Compound, Symmetry, Functional, Formation energy per atom [eV per atom]
tantalum nickel sulfide (TaNiS5), Cmcm, r2SCAN+rVV10, -0.67
RbPd(SO4)2, P-1, r²SCAN, -1.34
La4GeSiN, Cmcm, r²SCAN, -0.96
Ba-Ag compound Ba3Ag, Immm, r²SCAN, -0.09